First-principles data

| compound | case | functional | remark | standard deviation of the defect formation energy across sites (q = +1) [eV] |
|---|---|---|---|---|
| Cl on O's site in amorphous In-Ga oxide (In:Ga = 3:1) | Fermi level at the conduction band minimum, against ½Cl2 and ½O2 | HSE | a learned potential made the glass; not checked against measurements; some sites trap no further electrons | 0.30 |